DFT results

## monoclinic zirconia, substitutional N impurity at the O site (N_O), charge +2, spin 1/2, on the O site with 3 Zr at a mean 2.09 Å, about C1 symmetry, nucleus: Zr with 7 O at 2.03 to 2.29 Å, 3.12 Å from the atom with the most spin
DD-PBE0 on HSE06 geometries results
e²qQ/h (⁹¹Zr): -34.0 MHz
atomic spin population (Voronoi partitioning): 0.011 electrons